DFT-HSE06 gives TiHg intermetallic [P4/mmm] (remark: doubtful) a net moment of 0.58 μB per atom.